| formula | symmetry | functional | density-of-states mass of conduction electrons [m_e] | electron effective density of states (Nc) at 300 K [cm^-3] | energy difference between the first and second conduction bands [eV] | hole effective mass m_h* [m_e] | valence band DOS mass [m_e] | N_v at 300 K [cm^-3] |
|---|---|---|---|---|---|---|---|---|
| Na2Sc2ThTe6 | C2/m | r2SCAN+rVV10 | 1.7 | 5.5e+19 | 0.05 | 0.58 | 0.98 | 2.4e+19 |